Simulation summary

## CuLaSi (P63/mmc)
r²SCAN results
mean Bader charge (La): 1.55 e
mean Bader charge (Cu): -0.50 e
mean Bader charge (Si): -1.05 e

## Ce2AlVO6 (P21/c)
r2SCAN+U results
formation energy: -3.46 eV per atom

## BaCu2Sb2 (C2/m)
r²SCAN results
reflectance (450 nm): 43 %
reflectance (550 nm): 46 %
reflectance (633 nm): 48 %
reflectance (650 nm): 48 %

## Sc3CSb (Pm-3m)
r²SCAN results
states at Fermi level with spin-orbit coupling: 0.59 per eV per atom

## PSScSe3 (P-1)
r2SCAN+rVV10 results
elastic constant (C45): 1.9 GPa
elastic constant (C46): -0.5 GPa
elastic constant (C56): 1.9 GPa

## Ge4LaNi6 (P-6m2)
r²SCAN results
interband ε2 (3 eV): 13
interband ε2 (5 eV): 10

## Mg7Sn5 (C2/m)
r²SCAN results
plasma frequency: 4.82 eV
rms Fermi velocity: 9.12 ×10⁵ m/s
resistivity times mean free path: 23.7 ×10⁻¹⁶ Ω m²
lowest plasma frequency: 1.54 eV
highest plasma frequency: 7.97 eV
resistivity times mean free path along best axis: 9.71 ×10⁻¹⁶ Ω m²

## FeSi2Tb2 (C2/m)
r²SCAN results
colour CIELAB (L*): 73
colour CIELAB (a*): 1
colour CIELAB (b*): 3
colour CIELAB (C*): 3

## Bi2CoMgO6 (P21/c)
r2SCAN+U results
site moments (Bi): 0.03 μB
site moments (Co): 0.14 μB

## CuMn2Sb3 (P-4m2)
r²SCAN results
interband ε2 (0.5 eV): 77
interband ε2 (0.75 eV): 67
interband ε2 (1 eV): 46
interband ε2 (1.25 eV): 34
interband ε2 (1.5 eV): 30
interband ε2 (2 eV): 20

## anti-K2NiF4-type OSb2Sr4
r2SCAN+rVV10 results
elastic constant (C11): 98.3 GPa
elastic constant (C12): 22.0 GPa
elastic constant (C13): 25.3 GPa
elastic constant (C33): 70.4 GPa
elastic constant (C44): 27.3 GPa
elastic constant (C66): 36.3 GPa

## FeGeS (P21/c)
r²SCAN results
electron effective mass: 1.50 electron masses

## Al3Fe4V2 (P-3m1)
r²SCAN results
mean Bader charge (V): 0.80 e
mean Bader charge (Fe): -1.30 e
mean Bader charge (Al): 1.20 e

## S3Sn2Te (C2/m)
r2SCAN+rVV10 shifted to the HSE06 gap results
refractive index at long wavelengths: 3.00
electronic permittivity: 9.01
refractive index at 589 nm: 3.41
birefringence at long wavelengths: 0.070
birefringence at 589 nm: 0.227
onset of direct absorption at 1 per μm: 1.32 eV

## AgCu2MnSe4 (I-42m)
HSE06 results
computed gap of one spin: 3.25 eV

## Na2Co2B12O21 (C2/c)
r2SCAN+U shifted to the HSE06 gap results
refractive index at 589 nm (at 4° from a): 1.58
refractive index at 589 nm (along b): 1.60
refractive index at 589 nm (nearly perpendicular to the ab plane): 1.64

## N3NpSr (C2/m)
r²SCAN results
volume: 14.9 Å³ per atom

## Ag12Ga5Sr2 (R-3m)
r²SCAN results
states at the Fermi level per eV per atom of its element (Sr 4d): 0.48
states at the Fermi level per eV per atom of its element (Ag 4d): 0.041
states at the Fermi level per eV per atom of its element (Ga 4s): 0.069
states at the Fermi level per eV per atom of its element (Ga 4p): 0.29

## AgPd2Te3 (P-3m1)
HSE06 results
computed band gap: 0.00 eV

## Nb5Pt4Zn (P4/mmm)
r²SCAN results
width of hyperbolic range: 0.00 eV
mean interband ε2 from 800 to 2500 nm: 36

## NNiSbSr2 (P4/mmm)
r²SCAN results
field gradient Vzz (N): -3.85 ×10²¹ V/m²
field gradient's asymmetry (N): 0.00
quadrupole coupling size (N): 1.90 MHz
highest NQR line (N): 1.43 MHz

## La2PdRh2Si3 (Amm2)
r²SCAN results
elastic constant (C44): 57.0 GPa
elastic constant (C55): 61.2 GPa
elastic constant (C66): 85.4 GPa

## CaO6V2 (C2/m)
r²SCAN results
field gradient Vzz (Ca): 2.05 ×10²¹ V/m²
field gradient's asymmetry (Ca): 0.16
quadrupole coupling size (Ca): 2.02 MHz
highest NQR line (Ca): 0.432 MHz
field gradient Vzz (V): 2.76 ×10²¹ V/m²
field gradient's asymmetry (V): 0.28

## Bi4C3Y10 (I4/mmm)
r2SCAN+rVV10 results
volume: 24.6 Å³ per atom

## ClO4RuSr (P-1)
r²SCAN results
electron effective mass: 6.70 electron masses

## Ac4Al3NiO12 (I4/mmm)
HSE06 results
computed band gap with spin-orbit coupling: 2.04 eV

## Sc2Si2Zn (C2/m)
r²SCAN results
permittivity at 633 nm (ε1): 5.9
permittivity at 633 nm (ε2): 18

## K2NHS2O7 (P21/c)
r²SCAN results
electron density of states mass: 1.5 m_e
effective density of conduction states at 300 K: 4.7e+19 per cm³
distance to the next conduction band: 0.00 eV
hole mass: 14 m_e
hole density of states mass: 12 m_e
effective density of valence states at 300 K: 1.1e+21 per cm³

## RhSe2Y3 (Immm)
r²SCAN results
computed band gap: 0.00 eV

## C6H12O2N2 (P-1)
r2SCAN+rVV10 results
nearest neighbours (H–N): 1.02 Å
nearest neighbours (C–H): 1.09 Å
nearest neighbours (C–O): 1.25 Å

## HgI6K2Th (R3)
r2SCAN+rVV10 results
formation energy: -1.31 eV per atom

## Ir2MgRh (Imm2)
r²SCAN results
permittivity at 633 nm (ε1): -8.1
permittivity at 633 nm (ε2): 34